Simulation summary

- PtMn (No. 166): PET-OMat-S (machine-learned potential) (remark: not the ground state) lowest zone-center optical phonon frequency (negative if imaginary) 54.86 cm^-1